[r²SCAN] FeB-type TiSi (Pnma, #62) (remark: not checked against measurements): ρλ along the a axis at constant λ = 32.2 ×10⁻¹⁶ Ω m², ρ₀λ product along b (constant mean free path approximation) = 29.6 ×10⁻¹⁶ Ω m², ρ₀λ product along c (constant mean free path approximation) = 31.9 ×10⁻¹⁶ Ω m², product of bulk resistivity and electron mean free path, averaged over current directions, with constant mean free path = 31.2 ×10⁻¹⁶ Ω m²
[r²SCAN] CuZr2S4 (Fd-3m), r2SCAN structure: ρ₀λ product (constant mean free path approximation) = 22.1 ×10⁻¹⁶ Ω m²
[r²SCAN] cubic intermetallic Ni₂NbAl (Fm3̄m, #225) (remark: not checked against measurements; the lattice has imaginary phonons at 295 K in one or more functionals): ρ₀λ product (constant mean free path approximation) = 12.6 ×10⁻¹⁶ Ω m²
[GGA-PBEsol] tetragonal Nb₅Sb₄ (niobium antimonide) (I4/m, #87), r2SCAN structure: ρλ along the a axis at constant λ = 27.3 ×10⁻¹⁶ Ω m², ρ₀λ product along c (constant mean free path approximation) = 19.8 ×10⁻¹⁶ Ω m², ρλ (constant λ, from direction-averaged σ) = 24.2 ×10⁻¹⁶ Ω m²
[LAK] tetragonal SrRu₂As₂ (strontium ruthenium arsenide) (I4/mmm, #139), r2SCAN structure: ρλ along the a axis at constant λ = 21.9 ×10⁻¹⁶ Ω m², ρ₀λ product along c (constant mean free path approximation) = 23.8 ×10⁻¹⁶ Ω m², ρλ (constant λ, from direction-averaged σ) = 22.5 ×10⁻¹⁶ Ω m²
[LAK] hexagonal Re₃N (rhenium nitride) (P6̄m2, #187) (remark: not checked against measurements): ρλ along the a axis at constant λ = 10.5 ×10⁻¹⁶ Ω m², ρ₀λ product along c (constant mean free path approximation) = 6.32 ×10⁻¹⁶ Ω m², product of bulk resistivity and electron mean free path, averaged over current directions, with constant mean free path = 8.59 ×10⁻¹⁶ Ω m²
[HSE] hexagonal intermetallic Pt₃Tl₂ (P6₃/mmc, #194), r2SCAN structure: ρλ along the a axis at constant λ = 90.0 ×10⁻¹⁶ Ω m², ρ₀λ product along c (constant mean free path approximation) = 101 ×10⁻¹⁶ Ω m², ρλ (constant λ, from direction-averaged σ) = 93.5 ×10⁻¹⁶ Ω m²
[r²SCAN] orthorhombic NiSb₂ (nickel antimonide) (Pnnm, #58), r2SCAN structure, axes c < a < b: ρλ along the a axis at constant λ = 14.7 ×10⁻¹⁶ Ω m², ρ₀λ product along b (constant mean free path approximation) = 17.0 ×10⁻¹⁶ Ω m², ρ₀λ product along c (constant mean free path approximation) = 13.2 ×10⁻¹⁶ Ω m², ρλ (constant λ, from direction-averaged σ) = 14.8 ×10⁻¹⁶ Ω m²
[LAK] hexagonal intermetallic WRh₃ (P6₃/mmc, #194), r2SCAN structure: ρλ along the a axis at constant λ = 12.2 ×10⁻¹⁶ Ω m², ρ₀λ product along c (constant mean free path approximation) = 8.31 ×10⁻¹⁶ Ω m², ρλ (constant λ, from direction-averaged σ) = 10.5 ×10⁻¹⁶ Ω m²
[LAK] orthorhombic Zr₂CuGe₄ (zirconium copper germanide) (Cmcm, #63), r2SCAN structure, axes c < a < b: ρλ along the a axis at constant λ = 17.4 ×10⁻¹⁶ Ω m², ρ₀λ product along b (constant mean free path approximation) = 48.3 ×10⁻¹⁶ Ω m², ρ₀λ product along c (constant mean free path approximation) = 19.7 ×10⁻¹⁶ Ω m², ρλ (constant λ, from direction-averaged σ) = 23.3 ×10⁻¹⁶ Ω m²
[TASK] MgCu2-type Al₂Sc (remark: not checked against measurements): ρ₀λ product (constant mean free path approximation) = 14.3 ×10⁻¹⁶ Ω m²
[GGA-PBEsol] cubic intermetallic Sr₂Rh (Fm3̄m, #225), r2SCAN structure (remark: the lattice has imaginary phonons at 295 K in one or more functionals): ρ₀λ product (constant mean free path approximation) = 16.8 ×10⁻¹⁶ Ω m²
[HSE] rock-salt ScP, r2SCAN structure: ρ₀λ product (constant mean free path approximation) = 61.3 ×10⁻¹⁶ Ω m²
[LAK] orthorhombic WAlB (tungsten aluminum boride) (Cmcm, #63) (remark: not checked against measurements): ρλ along the a axis at constant λ = 14.5 ×10⁻¹⁶ Ω m², ρ₀λ product along b (constant mean free path approximation) = 53.9 ×10⁻¹⁶ Ω m², ρ₀λ product along c (constant mean free path approximation) = 24.4 ×10⁻¹⁶ Ω m², product of bulk resistivity and electron mean free path, averaged over current directions, with constant mean free path = 23.3 ×10⁻¹⁶ Ω m²
[r²SCAN] hexagonal LuOs₃B₂ (lutetium osmium boride) (P6/mmm, #191), r2SCAN structure: ρλ along the a axis at constant λ = 14.3 ×10⁻¹⁶ Ω m², ρ₀λ product along c (constant mean free path approximation) = 9.59 ×10⁻¹⁶ Ω m², ρλ (constant λ, from direction-averaged σ) = 12.3 ×10⁻¹⁶ Ω m²
[r2SCAN+SOC] tetragonal intermetallic HfAg (P4/nmm, #129), r2SCAN structure: ρλ along the a axis at constant λ = 12.2 ×10⁻¹⁶ Ω m², ρ₀λ product along c (constant mean free path approximation) = 19.6 ×10⁻¹⁶ Ω m², ρλ (constant λ, from direction-averaged σ) = 14.0 ×10⁻¹⁶ Ω m²
[r2SCAN+SOC] cubic intermetallic LuIr₂ (Fd3̄m, #227), r2SCAN structure: ρ₀λ product (constant mean free path approximation) = 25.0 ×10⁻¹⁶ Ω m²
[TASK] tetragonal CaNiN (calcium nickel nitride) (P4₂/mmc, #131) (remark: not checked against measurements): ρλ along the a axis at constant λ = 9.31 ×10⁻¹⁶ Ω m², ρ₀λ product along c (constant mean free path approximation) = 420 ×10⁻¹⁶ Ω m², product of bulk resistivity and electron mean free path, averaged over current directions, with constant mean free path = 13.8 ×10⁻¹⁶ Ω m²
[GGA-PBEsol] orthorhombic La₄C₂Cl₅ (Immm, #71), r2SCAN structure, axes a < b < c (remark: without dispersion, so weakly bound layers or chains may lie too far apart): ρλ along the a axis at constant λ = 25.3 ×10⁻¹⁶ Ω m², ρ₀λ product along b (constant mean free path approximation) = 202 ×10⁻¹⁶ Ω m², ρ₀λ product along c (constant mean free path approximation) = 2510 ×10⁻¹⁶ Ω m², ρλ (constant λ, from direction-averaged σ) = 67.0 ×10⁻¹⁶ Ω m²
[LAK] Heusler LiAg₂In (remark: not checked against measurements): ρ₀λ product (constant mean free path approximation) = 9.48 ×10⁻¹⁶ Ω m²
[HSE] hexagonal ScAuGe (scandium gold germanide) (P6₃mc, #186), r2SCAN structure (remark: its Fermi surface is small, so slight doping could change this greatly): ρλ along the a axis at constant λ = 148 ×10⁻¹⁶ Ω m², ρ₀λ product along c (constant mean free path approximation) = 244 ×10⁻¹⁶ Ω m², ρλ (constant λ, from direction-averaged σ) = 170 ×10⁻¹⁶ Ω m²
[HSE] Y2Ir3Si5 (Ibam), r2SCAN structure, axes c < a < b: ρλ along the a axis at constant λ = 36.0 ×10⁻¹⁶ Ω m², ρ₀λ product along b (constant mean free path approximation) = 29.5 ×10⁻¹⁶ Ω m², ρ₀λ product along c (constant mean free path approximation) = 23.9 ×10⁻¹⁶ Ω m², ρλ (constant λ, from direction-averaged σ) = 29.0 ×10⁻¹⁶ Ω m²
[LAK] tetragonal CaRh₂P₂ (calcium rhodium phosphide) (I4/mmm, #139), r2SCAN structure: ρλ along the a axis at constant λ = 28.0 ×10⁻¹⁶ Ω m², ρ₀λ product along c (constant mean free path approximation) = 12.4 ×10⁻¹⁶ Ω m², ρλ (constant λ, from direction-averaged σ) = 19.7 ×10⁻¹⁶ Ω m²
[r²SCAN] tetragonal YRh₄B₄ (yttrium rhodium boride) (P4₂/nmc, #137), r2SCAN structure: ρλ along the a axis at constant λ = 12.4 ×10⁻¹⁶ Ω m², ρ₀λ product along c (constant mean free path approximation) = 16.7 ×10⁻¹⁶ Ω m², ρλ (constant λ, from direction-averaged σ) = 13.6 ×10⁻¹⁶ Ω m²